compound  space group  method  calculated density [g/cc]
tetragonal AgBiMo4O14  I4  DFT-r2SCAN  4.65